Task: estimate the r2SCAN meta-GGA result for a (10-10) slab of hexagonal Y5Ge3C (P63/mcm) (outermost layer Ge, subsurface Y).
Answer: outward displacement of the outermost Ge atoms relative to the slab centre -0.15 angstrom